First-principles data

compound & symmetry & method & average volume per atom [Å^3/atom] \\
\hline
CaSnN2 & No. 122 & r²SCAN+rVV10 & 15.5 \\